Q: What does DFT (r2SCAN) give for Sc8C2N3 (C2/m)?
A: The density is 3.66 g cm⁻³, the formation energy with respect to competing phases is 153 meV/atom, the atomization energy per atom is 5.89 eV/atom and the total density of states (TDOS) at EF is 0.42 per eV per atom.

Task: estimate the DFT (r2SCAN) result for GeHgLi2O4 (I-42m).
Answer: density 6.20 g cm⁻³, formation energy with respect to competing phases 20 meV/atom and atomization energy per atom 4.04 eV/atom

Q: What does DFT (r2SCAN) give for Ca2O6RuTb (P21/c)?
A: The density is 5.65 g cm⁻³ and the formation energy with respect to competing phases is 14 meV/atom.

Q: What does DFT (r2SCAN) give for Cu3GaZn4 (P-6m2)?
A: The density is 8.33 g cm⁻³, the formation energy with respect to competing phases is 53 meV/atom, the atomization energy per atom is 2.62 eV/atom and the total density of states (TDOS) at EF is 0.21 per eV per atom.

Q: What does DFT (r2SCAN) give for CaGe3La (Cmcm)?
A: The density is 5.40 g cm⁻³, the formation energy with respect to competing phases is 46 meV/atom, the atomization energy per atom is 4.25 eV/atom and the total density of states (TDOS) at EF is 0.37 per eV per atom.

Task: estimate the DFT (r2SCAN) result for CuInS4Zn2 (Pmn21).
Answer: density 4.45 g cm⁻³, formation energy with respect to competing phases 8 meV/atom and atomization energy per atom 3.43 eV/atom

Q: What does DFT (r2SCAN) give for Ge2O6Zr (Pbcn)?
A: The density is 6.18 g cm⁻³, the formation energy with respect to competing phases is 34 meV/atom and the atomization energy per atom is 5.83 eV/atom.

Task: estimate the DFT (r2SCAN) result for BiSc2Te (P63/mmc).
Answer: density 6.70 g cm⁻³, formation energy with respect to competing phases 15 meV/atom, atomization energy per atom 4.25 eV/atom and total density of states (TDOS) at EF 0.62 per eV per atom

Task: estimate the r²SCAN+rVV10 result for OS3Sb3 (P63/m).
Answer: density 4.75 g cm⁻³, formation energy with respect to competing phases 168 meV/atom, atomization energy per atom 3.31 eV/atom and total density of states (TDOS) at EF 0.18 per eV per atom

Q: What does DFT (r2SCAN) give for Ag3P11 (Cm)?
A: The density is 3.84 g cm⁻³, the formation energy with respect to competing phases is -6 meV/atom and the atomization energy per atom is 3.33 eV/atom.
In the lab, Ag3P11 (Cm) shows a density of 3.88 g/cm³ (monoclinic, X-ray density, X-ray diffraction).

Task: estimate the DFT (r2SCAN) result for CaPRh (P213).
Answer: density 4.93 g cm⁻³, formation energy with respect to competing phases -39 meV/atom, atomization energy per atom 4.79 eV/atom and total density of states (TDOS) at EF 0.21 per eV per atom

Q: What does DFT (r2SCAN) give for Ag3Au2Ba3 (Cmcm)?
A: The density is 7.57 g cm⁻³, the formation energy with respect to competing phases is 16 meV/atom, the atomization energy per atom is 3.20 eV/atom and the total density of states (TDOS) at EF is 0.45 per eV per atom.